Computed values

1. ordered BaScAs0.75P0.25 (space group I4mm): DFT (PBEsol) theoretical band gap E_g 0.0 eV
2. WAu5 (space group Cmmm): EAM (force field) (remark: doubtful: it relaxed to a cell whose proportions differ from the given one's by over 8%) mean atomic volume 17 Å³ per atom
3. ordered In0.25Al0.75Sb0.5P0.5 (space group P3m1): HSE06 hybrid DFT E_form -0.4 eV atom⁻¹
4. CsK2Bi (space group Fm-3m): DD-RSH-CAM theoretical smallest direct gap 0.869 eV
5. In2Al5P7 (space group R3m): r2SCAN meta-GGA theoretical band gap E_g 1.5 eV
6. AlVO4 (space group P2/c): WC theoretical smallest direct gap 1.557 eV
7. TiMn2Ga (space group Fm-3m), biaxially strained by +1.2% in the (001) plane: r2SCAN meta-GGA (remark: doubtful) DOS within ~0.2 eV of E_F 0.709 states/eV per atom, average Fermi velocity 4.143 10⁵ m/s, spin polarisation near the Fermi level -28.30 %, largest atomic spin magnetic moment 3.305 μB, strain energy 1.637 meV per atom, direction-averaged in-plane stress σ_ip (positive for tension) 1.495 GPa
8. LiBaAs (space group P63/mmc): PET-MAD-S 1.6 (machine-learned potential) E_form -1.2 eV atom⁻¹